First-principles data

rev-vdW-DF2//r2SCAN+rVV10 gives the reaction MoO2(acac)2 → MoO(acac)2* + O* (MoO2(acac)2 = bis(acetylacetonato)dioxomolybdenum) on bare W(110) (1.48 nm² cell) (remark: r2SCAN+rVV10 missed its lab check on barriers; a higher saddle may lie on the way; other bonds change too; the saddle may be that of another motion) a transition-state energy referenced to the reactants at infinite separation of -5.50 eV and a largest barrier from any local minimum along the path of 0.07 eV.
transition-state theory on HSE06-D3(BJ)//r2SCAN+rVV10 gives the reaction O-[C3H9Si]* + MoCl5 → O-MoCl4* + [C3H9Si]Cl at a full inhibitor layer of (dimethylamino)trimethylsilane (bound by SiMe3(NMe2) + H* → SiC3H9* + C2H7N; 2.8 per nm²), less one molecule per cell, on amorphous SiO₂ with 4.1 OH/nm² (1.45 nm² slab cell, gas phase at 10 Pa) (remark: not checked against measurements; an unconfirmed saddle; one patch of a glass that a learned potential made; the slab has a lower form; with estimated vibrations) a base-10 logarithm of the unimolecular rate constant from the adsorbed state in s⁻¹ at 400 °C of -2.2.